| Compound | Space group | Case | Functional | Remark | Result |
|---|---|---|---|---|---|
| (011) SbAs7O20 surface | P1, #1 | - | r2SCAN+rVV10 | may be polar | surface energy γ 1.2 J/m² |
| holmium erbium osmium boride HoErOsB6 | Pbam, #55 | (010) facet | r2SCAN+rVV10 | - | surface energy γ 3.1 J/m² |
| MnSn4O4(PO4)5 | P1, #1 | - | hybrid DFT (HSE06) | - | computed Eg^dir 1.71 eV; computed band gap in the presence of spin-orbit coupling 1.69 eV |
| NaCu2VO4 | C2/c | (10-1) surface | DFT (r2SCAN) | - | surface energy γ 0.4 J/m² |
| K2MgBr4 | Pbam | - | r2SCAN+rVV10 | - | mass density 3.24 g/cc; cohesive energy of the solid 3.22 eV/atom |
| titanium manganese aluminum silicide Ti3Mn3AlSi2 | P-62m, #189 | - | DFT (r2SCAN) | - | cell volume per atom 15 A^3/atom |
| niobium tungsten oxide NbWO4 | P-1, #2 | - | DFT (r2SCAN) | - | net magnetization 0.0 Bohr magnetons per atom |
| TiVO4 | Pmma | (011) surface | r2SCAN+rVV10 | - | surface energy γ 0.7 J/m² |
| Ca-Tm-Au compound CaTmAu2 | Fm-3m, #225 | - | r2SCAN with the RPA's correction | - | mean formation energy of a set of vacancies (RPA-corrected) 1.24 eV |
| rubidium tantalum molybdenum selenide RbTaMoSe4 | Pmm2, #25 | - | r2SCAN+rVV10 | - | bulk elastic modulus 48 GPa |
| Ni3Sn-type MoRh3 | - | - | DFT (r2SCAN) | - | net magnetization 0.0 Bohr magnetons per atom |
| CsHf4ON5 | R-3m | - | r2SCAN+rVV10 | - | cell volume per atom 16 A^3/atom |
| nickel aluminum titanium oxide NiAl6TiO12 | R-3, #148 | - | DFT (r2SCAN) | - | net magnetization 0.0 Bohr magnetons per atom |
| chromium iron silicide Cr12FeSi26 | I4/m, #87 | - | DFT (r2SCAN) | the magnetic order is undecided | net magnetization 0.0 Bohr magnetons per atom |
| barium platinum oxide Ba3Pt2O7 | Cc, #9 | - | DFT (r2SCAN) | - | formation enthalpy -1.9 eV/atom |
| HgVO2(PO4) | P21/c, #14 | - | hybrid DFT (HSE06) | - | net magnetization 0.0 Bohr magnetons per atom |